RPBE on r2SCAN geometries predicts that Cu migration by the vacancy mechanism in TaC [Fm-3m] (on Ta's site, paired with a vacancy of Ta, rich limits set by the pure elements or spontaneous vacancies, ignoring other compounds) (remark: the same calculation in r2SCAN missed its lab check; diffusion in real samples may be far faster) has a Ta-rich activation energy for diffusion via equilibrium vacancies of 6.56 eV and a C-rich activation energy for diffusion via equilibrium vacancies of 6.15 eV.